1. Pd2Au3Cu2Si3 (P2/m, #10), +1.6% uniaxial deformation along [010], cell otherwise fixed: PBEsol mean NN distance 2.466 Å, shortest Cu–neighbor distance in the first coordination shell 2.376 Å, longest center-to-vertex distance in the Cu coordination polyhedron 2.882 Å
2. Ru3O8 (Cmmm, #65): LDA formation enthalpy -1.21 eV/atom
3. Ti2InC (P63/mmc), at 6 GPa: PBEsol wavenumber of the lowest-lying optical phonon at the Brillouin zone centre (negative if imaginary) 72.79 1/cm
4. ThCr2Si2-type BaPd2As2 (I4/mmm), started as I4/mmm: PBEsol mean atomic volume 20.6 Å^3/atom
5. Ag6GaSb (Pmm2, #25): optB88-vdW density of states N(E) averaged over approximately E_F ± 0.2 eV 0.286 states/eV per atom
6. ordered LiMg0.5Hg0.5 (Fm-3m, #225): PET-MAD-S 1.6 (machine-learned potential) formation enthalpy -0.25 eV/atom
7. W2IrNi (Pmmm, #47), in the W2CoNi lattice: PBE density of states N(E) averaged over approximately E_F ± 0.2 eV 0.637 states/eV per atom, average electron speed at the Fermi level 4.128 10⁵ m/s, Drude plasma energy ħω_p averaged over directions 5.572 eV, orientation-averaged ρλ product 9.220 10⁻¹⁶ Ω m²
8. LiNbO3 (C2/m, #12): HSE06@PBE theoretical smallest valence-to-conduction band gap at the same k-point 5.715 eV; vs expt.: LiNbO3 (R3c): smallest direct gap = 4.0 eV (single crystal, 298 K, direct transition)
9. Au5Al (R32): PET-OMat-S (machine-learned potential) wavenumber of the lowest-lying optical phonon at the Brillouin zone centre (negative if imaginary) 16.84 1/cm
10. TiTaO4 (Cmmm, #65): HSE06 largest local spin magnetic moment μ_spin 0.516 Bohr magnetons
11. BaPbSn2O6 (Pmm2), +1% biaxial strain in the (100) plane: PBE theoretical bandgap 0.48 eV
12. CsRbIn2BrCl5 (Imm2): PET-OMat-S+D3(BJ) (machine-learned potential) (remark: without LO-TO splitting) highest Γ-point phonon frequency 244 1/cm
13. ReSSe, two-dimensional structure, in the WSSe lattice: LDA electronic DOS g(E_F) 1.188 states/eV per atom
14. simple cubic Sn: r²SCAN average electron speed at the Fermi level 13.51 10⁵ m/s
15. TiO2 (P6222), -3% biaxial strain in the (11-20) plane: PBEsol (remark: without LO-TO splitting) highest Γ-point phonon frequency 1001 1/cm; vs expt.: unstrained TiO2 (rutile, P42/mnm): highest zone-centre phonon = 826 cm⁻¹ (B2g, highest Raman-active mode)
16. NiFe2Co (I4/mmm, #139): PBEsol average electron speed at the Fermi level 2.732 10⁵ m/s, largest local spin magnetic moment μ_spin 2.505 Bohr magnetons, Drude plasma energy ħω_p averaged over directions 5.863 eV, bare in-plane plasma frequency ω_p,ab 6.128 eV, c-axis Drude plasma frequency 5.293 eV, orientation-averaged ρλ product 6.508 10⁻¹⁶ Ω m²
17. ordered Hf0.5Ti0.5O2 (I41md, #109), (001) biaxial strain, ε = +2.25%: PBE theoretical bandgap 2.35 eV; vs expt.: Hf0.5Ti0.5O2 (orthorhombic, Pbcn): optical gap = 3.42 eV (film, as deposited, indirect allowed transition, XPS Hf:Ti 0.48:0.52, optical absorption)
18. Pb2HfTiO6 (P4/mmm): HSE06 theoretical bandgap 2.82 eV
19. AgCu3Ni2Sn2 (R3m, #160), at 2.5 GPa: PBE density of states N(E) averaged over approximately E_F ± 0.2 eV 0.404 states/eV per atom
20. CsKGe2Cl6 (P4/mmm, #123), in the CsRbGe2Cl6 lattice: PBE (remark: doubtful: the result may have an error that comes from the set-up or the analysis) conduction-band effective mass 0.14 m_e
21. Bi3Te2S (P-3m1), -2.4% biaxial strain in the (0001) plane: PBE+D3(BJ) strain perpendicular to the (0001) plane 2.885 %
22. Ga3SbS4 (I4/mmm, #139), (001) biaxial strain, ε = -4.5%: PBE (remark: doubtful) density of states N(E) averaged over approximately E_F ± 0.2 eV 0.411 states/eV per atom
23. Y2InGaO6 (P-6m2), +2% uniaxial strain along [11-20]: LDA theoretical smallest valence-to-conduction band gap at the same k-point 2.629 eV
24. ordered GeS0.75Se0.25 (Cmmm, #65): PBE (remark: without LO-TO splitting) highest Γ-point phonon frequency 220 1/cm